Relaxed structures from a DFT study of these cases:
- a 2-atom In cluster on bare TiC(100)
- a single In adatom on bare TiC(100)
- a 3-atom In cluster on bare TiC(100)
- a 4-atom In cluster on bare TiC(100)
- a 5-atom In cluster on bare TiC(100)
- a 6-atom In cluster on bare TiC(100)

They can include metastable forms and reference structures, such as a clean host or a free molecule. Learned potentials proposed many of the starting structures, and made any amorphous part.

A slab (C52In6Ti52), relaxed in RPBE with the first 52 atoms held:
110
Lattice="11.0156 0 0 0 11.0156 0 0 0 25" pbc="T T F"
C 0 0 2
Ti 2.118 0.424 2
C 4.237 0.847 2
Ti 6.355 1.271 2
C 8.474 1.695 2
Ti 10.592 2.118 2
C 1.695 2.542 2
Ti 3.813 2.966 2
C 5.932 3.389 2
Ti 8.05 3.813 2
C 10.168 4.237 2
Ti 1.271 4.66 2
C 3.389 5.084 2
Ti 5.508 5.508 2
C 7.626 5.932 2
Ti 9.745 6.355 2
C 0.847 6.779 2
Ti 2.966 7.202 2
C 5.084 7.626 2
Ti 7.202 8.05 2
C 9.321 8.474 2
Ti 0.424 8.897 2
C 2.542 9.321 2
Ti 4.66 9.745 2
C 6.779 10.168 2
Ti 8.897 10.592 2
Ti 0 0 4.16
C 2.118 0.424 4.16
Ti 4.237 0.847 4.16
C 6.355 1.271 4.16
Ti 8.474 1.695 4.16
C 10.592 2.118 4.16
Ti 1.695 2.542 4.16
C 3.813 2.966 4.16
Ti 5.932 3.389 4.16
C 8.05 3.813 4.16
Ti 10.168 4.237 4.16
C 1.271 4.66 4.16
Ti 3.389 5.084 4.16
C 5.508 5.508 4.16
Ti 7.626 5.932 4.16
C 9.745 6.355 4.16
Ti 0.847 6.779 4.16
C 2.966 7.202 4.16
Ti 5.084 7.626 4.16
C 7.202 8.05 4.16
Ti 9.321 8.474 4.16
C 0.424 8.897 4.16
Ti 2.542 9.321 4.16
C 4.66 9.745 4.16
Ti 6.779 10.168 4.16
C 8.897 10.592 4.16
Ti 2.119 0.424 6.319
Ti 6.356 1.267 6.327
Ti 10.592 2.118 6.322
Ti 3.807 2.961 6.32
Ti 8.056 3.818 6.32
Ti 1.271 4.661 6.322
Ti 5.507 5.512 6.327
Ti 9.744 6.354 6.318
Ti 2.965 7.202 6.315
Ti 7.205 8.053 6.321
Ti 0.424 8.897 6.321
Ti 4.657 9.742 6.321
Ti 8.898 10.592 6.314
C 11.011 -0.001 6.351
C 4.232 0.845 6.354
C 8.475 1.693 6.359
C 1.694 2.54 6.352
C 5.932 3.389 6.357
C 10.169 4.239 6.352
C 3.388 5.086 6.359
C 7.631 5.934 6.354
C 0.852 6.779 6.351
C 5.081 7.626 6.357
C 9.319 8.479 6.352
C 2.543 9.316 6.352
C 6.782 10.168 6.357
Ti 5.932 3.389 8.426
Ti 0.833 6.782 8.448
Ti 9.329 8.468 8.447
Ti 2.534 9.326 8.447
Ti 0.015 11.012 8.448
Ti 4.218 0.826 8.461
Ti 8.484 1.704 8.455
Ti 1.678 2.532 8.455
Ti 10.185 4.247 8.455
Ti 3.379 5.075 8.455
Ti 7.645 5.953 8.461
Ti 5.095 7.638 8.455
Ti 6.767 10.156 8.455
C 2.108 0.41 8.566
C 6.348 1.268 8.561
C 10.601 2.117 8.569
C 3.803 2.961 8.582
C 8.06 3.817 8.582
C 1.262 4.662 8.569
C 5.516 5.511 8.561
C 9.755 6.369 8.567
C 2.963 7.204 8.647
C 7.206 8.054 8.567
C 0.424 8.897 8.556
C 4.657 9.74 8.567
C 8.899 10.59 8.647
In 6.291 1.326 10.989
In 5.572 5.454 10.989
In 3.678 2.956 11.063
In 8.188 3.824 11.064
In 2.811 7.125 11.195
In 9.047 10.663 11.196

A slab (C52In6Ti52), relaxed in PBEsol with the first 52 atoms held:
110
Lattice="11.0156 0 0 0 11.0156 0 0 0 25" pbc="T T F"
C 0 0 2
Ti 2.118 0.424 2
C 4.237 0.847 2
Ti 6.355 1.271 2
C 8.474 1.695 2
Ti 10.592 2.118 2
C 1.695 2.542 2
Ti 3.813 2.966 2
C 5.932 3.389 2
Ti 8.05 3.813 2
C 10.168 4.237 2
Ti 1.271 4.66 2
C 3.389 5.084 2
Ti 5.508 5.508 2
C 7.626 5.932 2
Ti 9.745 6.355 2
C 0.847 6.779 2
Ti 2.966 7.202 2
C 5.084 7.626 2
Ti 7.202 8.05 2
C 9.321 8.474 2
Ti 0.424 8.897 2
C 2.542 9.321 2
Ti 4.66 9.745 2
C 6.779 10.168 2
Ti 8.897 10.592 2
Ti 0 0 4.16
C 2.118 0.424 4.16
Ti 4.237 0.847 4.16
C 6.355 1.271 4.16
Ti 8.474 1.695 4.16
C 10.592 2.118 4.16
Ti 1.695 2.542 4.16
C 3.813 2.966 4.16
Ti 5.932 3.389 4.16
C 8.05 3.813 4.16
Ti 10.168 4.237 4.16
C 1.271 4.66 4.16
Ti 3.389 5.084 4.16
C 5.508 5.508 4.16
Ti 7.626 5.932 4.16
C 9.745 6.355 4.16
Ti 0.847 6.779 4.16
C 2.966 7.202 4.16
Ti 5.084 7.626 4.16
C 7.202 8.05 4.16
Ti 9.321 8.474 4.16
C 0.424 8.897 4.16
Ti 2.542 9.321 4.16
C 4.66 9.745 4.16
Ti 6.779 10.168 4.16
C 8.897 10.592 4.16
C 11.012 -0.001 6.301
Ti 2.118 0.424 6.273
C 4.231 0.843 6.3
Ti 6.355 1.265 6.274
C 8.476 1.694 6.302
Ti 10.594 2.118 6.275
C 1.693 2.539 6.3
Ti 3.804 2.959 6.27
C 5.932 3.389 6.294
Ti 8.059 3.82 6.27
C 10.17 4.24 6.3
Ti 1.269 4.661 6.275
C 3.386 5.085 6.302
Ti 5.508 5.514 6.274
C 7.632 5.936 6.299
Ti 9.745 6.355 6.272
C 0.851 6.78 6.301
Ti 2.964 7.202 6.272
C 5.083 7.627 6.301
Ti 7.207 8.053 6.273
C 9.32 8.479 6.301
Ti 0.424 8.897 6.276
C 2.543 9.316 6.301
Ti 4.656 9.741 6.273
C 6.78 10.168 6.301
Ti 8.899 10.592 6.272
Ti 5.931 3.389 8.31
Ti 4.218 0.824 8.366
C 6.346 1.268 8.441
Ti 8.484 1.708 8.352
Ti 1.677 2.532 8.365
Ti 10.185 4.247 8.364
Ti 3.379 5.071 8.353
C 5.517 5.511 8.441
Ti 7.645 5.955 8.366
Ti 0.833 6.781 8.358
Ti 5.1 7.637 8.355
Ti 9.33 8.468 8.358
Ti 2.533 9.326 8.358
Ti 6.763 10.158 8.355
Ti 0.014 11.013 8.359
C 2.108 0.41 8.46
C 10.599 2.117 8.465
C 3.805 2.959 8.459
C 8.058 3.819 8.459
C 1.264 4.662 8.465
C 9.755 6.369 8.46
C 2.967 7.2 8.518
C 7.205 8.056 8.462
C 0.424 8.897 8.454
C 4.657 9.739 8.462
C 8.896 10.594 8.519
In 6.317 1.356 10.776
In 3.788 2.96 10.826
In 8.076 3.82 10.826
In 5.548 5.422 10.775
In 2.958 7.174 10.936
In 8.909 10.623 10.936

A slab (C52In6Ti52), relaxed in RPBE with the first 52 atoms held:
110
Lattice="11.0156 0 0 0 11.0156 0 0 0 25" pbc="T T F"
C 0 0 2
Ti 2.118 0.424 2
C 4.237 0.847 2
Ti 6.355 1.271 2
C 8.474 1.695 2
Ti 10.592 2.118 2
C 1.695 2.542 2
Ti 3.813 2.966 2
C 5.932 3.389 2
Ti 8.05 3.813 2
C 10.168 4.237 2
Ti 1.271 4.66 2
C 3.389 5.084 2
Ti 5.508 5.508 2
C 7.626 5.932 2
Ti 9.745 6.355 2
C 0.847 6.779 2
Ti 2.966 7.202 2
C 5.084 7.626 2
Ti 7.202 8.05 2
C 9.321 8.474 2
Ti 0.424 8.897 2
C 2.542 9.321 2
Ti 4.66 9.745 2
C 6.779 10.168 2
Ti 8.897 10.592 2
Ti 0 0 4.16
C 2.118 0.424 4.16
Ti 4.237 0.847 4.16
C 6.355 1.271 4.16
Ti 8.474 1.695 4.16
C 10.592 2.118 4.16
Ti 1.695 2.542 4.16
C 3.813 2.966 4.16
Ti 5.932 3.389 4.16
C 8.05 3.813 4.16
Ti 10.168 4.237 4.16
C 1.271 4.66 4.16
Ti 3.389 5.084 4.16
C 5.508 5.508 4.16
Ti 7.626 5.932 4.16
C 9.745 6.355 4.16
Ti 0.847 6.779 4.16
C 2.966 7.202 4.16
Ti 5.084 7.626 4.16
C 7.202 8.05 4.16
Ti 9.321 8.474 4.16
C 0.424 8.897 4.16
Ti 2.542 9.321 4.16
C 4.66 9.745 4.16
Ti 6.779 10.168 4.16
C 8.897 10.592 4.16
C 0.001 0.001 6.345
Ti 2.119 0.42 6.314
C 4.237 0.846 6.343
Ti 6.354 1.27 6.318
Ti 10.594 2.116 6.319
Ti 3.813 2.963 6.321
Ti 8.046 3.806 6.324
Ti 1.273 4.659 6.318
Ti 5.504 5.507 6.324
Ti 9.75 6.359 6.333
Ti 2.966 7.204 6.323
Ti 7.199 8.059 6.324
Ti 0.425 8.902 6.317
C 2.543 9.322 6.344
Ti 4.659 9.745 6.318
C 6.778 10.166 6.349
Ti 8.897 10.593 6.318
C 8.473 1.693 6.351
C 1.696 2.545 6.352
C 5.933 3.388 6.359
C 10.172 4.234 6.366
C 3.387 5.083 6.364
C 7.624 5.932 6.367
C 0.85 6.777 6.362
C 5.083 7.626 6.356
C 9.322 8.477 6.356
Ti 0.007 0.002 8.444
Ti 4.233 0.839 8.442
Ti 8.474 1.667 8.45
Ti 1.706 2.511 8.447
Ti 7.625 5.939 8.434
Ti 2.543 9.33 8.446
Ti 5.917 3.36 8.467
Ti 10.165 4.215 8.454
Ti 3.393 5.08 8.462
Ti 0.865 6.809 8.46
Ti 5.068 7.643 8.464
Ti 9.334 8.506 8.461
Ti 6.77 10.185 8.452
C 2.12 0.422 8.563
C 6.352 1.256 8.561
C 10.601 2.103 8.574
C 3.817 2.943 8.559
C 8.054 3.8 8.593
C 1.284 4.66 8.641
C 5.495 5.503 8.592
C 9.745 6.364 8.563
C 2.962 7.218 8.563
C 7.195 8.061 8.589
C 0.432 8.912 8.566
C 4.652 9.753 8.563
C 8.903 10.6 8.561
In 9.703 6.449 10.918
In 8.059 3.709 10.996
In 1.252 4.444 11.029
In 5.546 5.499 11.042
In 7.163 8.178 11.081
In 10.149 4.519 13.373

A slab (C52In6Ti52), relaxed in PBEsol with the first 52 atoms held:
110
Lattice="11.0156 0 0 0 11.0156 0 0 0 25" pbc="T T F"
C 0 0 2
Ti 2.118 0.424 2
C 4.237 0.847 2
Ti 6.355 1.271 2
C 8.474 1.695 2
Ti 10.592 2.118 2
C 1.695 2.542 2
Ti 3.813 2.966 2
C 5.932 3.389 2
Ti 8.05 3.813 2
C 10.168 4.237 2
Ti 1.271 4.66 2
C 3.389 5.084 2
Ti 5.508 5.508 2
C 7.626 5.932 2
Ti 9.745 6.355 2
C 0.847 6.779 2
Ti 2.966 7.202 2
C 5.084 7.626 2
Ti 7.202 8.05 2
C 9.321 8.474 2
Ti 0.424 8.897 2
C 2.542 9.321 2
Ti 4.66 9.745 2
C 6.779 10.168 2
Ti 8.897 10.592 2
Ti 0 0 4.16
C 2.118 0.424 4.16
Ti 4.237 0.847 4.16
C 6.355 1.271 4.16
Ti 8.474 1.695 4.16
C 10.592 2.118 4.16
Ti 1.695 2.542 4.16
C 3.813 2.966 4.16
Ti 5.932 3.389 4.16
C 8.05 3.813 4.16
Ti 10.168 4.237 4.16
C 1.271 4.66 4.16
Ti 3.389 5.084 4.16
C 5.508 5.508 4.16
Ti 7.626 5.932 4.16
C 9.745 6.355 4.16
Ti 0.847 6.779 4.16
C 2.966 7.202 4.16
Ti 5.084 7.626 4.16
C 7.202 8.05 4.16
Ti 9.321 8.474 4.16
C 0.424 8.897 4.16
Ti 2.542 9.321 4.16
C 4.66 9.745 4.16
Ti 6.779 10.168 4.16
C 8.897 10.592 4.16
C 0.001 0.001 6.292
Ti 2.12 0.42 6.269
C 4.237 0.846 6.291
Ti 6.354 1.268 6.272
C 8.472 1.692 6.298
Ti 10.594 2.115 6.273
C 1.696 2.544 6.299
Ti 3.813 2.962 6.275
C 5.931 3.386 6.303
Ti 8.046 3.803 6.272
C 10.173 4.233 6.306
Ti 1.274 4.659 6.273
C 3.387 5.083 6.31
Ti 5.502 5.506 6.274
C 7.625 5.932 6.299
Ti 9.753 6.36 6.279
C 0.851 6.779 6.305
Ti 2.966 7.204 6.276
C 5.082 7.627 6.302
Ti 7.198 8.062 6.273
C 9.323 8.479 6.3
Ti 0.426 8.903 6.27
C 2.543 9.322 6.292
Ti 4.659 9.745 6.273
C 6.778 10.167 6.298
Ti 8.896 10.593 6.272
Ti 7.629 5.937 8.315
Ti 0.007 0.002 8.35
Ti 4.234 0.84 8.35
Ti 8.474 1.667 8.358
Ti 1.705 2.512 8.354
Ti 5.917 3.361 8.369
Ti 10.162 4.214 8.351
Ti 3.393 5.081 8.369
C 9.743 6.364 8.438
Ti 0.864 6.81 8.362
Ti 5.069 7.642 8.37
Ti 9.334 8.505 8.364
Ti 2.542 9.33 8.352
Ti 6.771 10.184 8.361
C 2.12 0.422 8.458
C 6.352 1.256 8.459
C 10.6 2.103 8.467
C 3.816 2.944 8.458
C 8.051 3.799 8.461
C 1.285 4.662 8.503
C 5.496 5.503 8.465
C 2.962 7.219 8.46
C 7.197 8.057 8.461
C 0.432 8.912 8.461
C 4.652 9.753 8.459
C 8.904 10.6 8.457
In 9.701 6.429 10.715
In 8.073 3.782 10.773
In 1.168 4.48 10.8
In 5.63 5.505 10.806
In 7.209 8.074 10.836
In 10.123 4.478 13.022
